First-principles data

According to HSE06+D3, triclinic ZrHf₂S₅Te [P1] has a calculated energy gap of 1.41 eV.
At the r2SCAN+rVV10 level, orthorhombic WNbV₂Te₈ [Pmm2] shows a calculated energy gap of 0.00 eV.
According to HSE06 hybrid DFT, hexagonal VTaSi [P-62m] has a calculated energy gap of 0.00 eV.
According to DD-RSH-CAM, monoclinic PbLi₂GeS₂Se₂ [P2] has a calculated energy gap of 2.77 eV.
At the r2SCAN meta-GGA level, the (10-10) trigonal FeMg₂BaH₈ surface [P-3m1] (d_slab = 3.9 Å) shows a calculated energy gap of 1.93 eV.
At the DFT (PBEsol) level, orthorhombic AlIn₂As₃ [Cmc2₁] shows a calculated energy gap of 0.32 eV.
According to HISS, the (110) surface of Rb2TeO2F4 [C2/m] (5.2 Å film) has a calculated energy gap of 6.23 eV.
At the GAM level, the (010) surface of Sr3Cu2O5 [Immm] (5.9 Å film) shows a calculated energy gap of 0.15 eV.